Simulation summary

| formula | symmetry | method | ρλ perpendicular to the c-axis [10⁻¹⁶ Ω m²] | ρλ along the c-axis [10⁻¹⁶ Ω m²] |
|---|---|---|---|---|
| Cu1 Ir2 Zr1 | P4/mmm | DFT-r2SCAN | 8.661 | 19.75 |